niobium monosulfide (space group P-6m2), (10-10) plane strained biaxially by -2% / rev-vdW-DF2 (remark: without LO-TO splitting) / highest Γ-point phonon frequency: 381 cm⁻¹
SrZnSbH (space group P3m1) / HLE17 (remark: doubtful) / conduction-band effective mass: 0.20 m_0
Ca4Zn2Ni3Ru (space group Cm) / PET-OMat-S (machine-learned potential) / bulk modulus B0: 63 GPa
Li3VTe4 (space group P-43m) / DFT-HSE06 (remark: without LO-TO splitting) / highest Γ-point phonon frequency: 370 cm⁻¹